Computed values

Formula & Symmetry & System & Method & Result \\
\hline
ordered Ga0.2Al0.8N & I-4, tetragonal & uniaxial [110] strain of +3%, laterally clamped & PBEsol & average nearest-neighbor distance ⟨dNN⟩ 1.911 Å; shortest Ga–neighbor distance in the first coordination shell 1.965 Å; distance from gallium to the furthest atom in its first coordination sphere 1.980 Å \\
Tl4Bi3Sb & I4/mmm, tetragonal & - & LDA & atomic volume 28 Å3/atom \\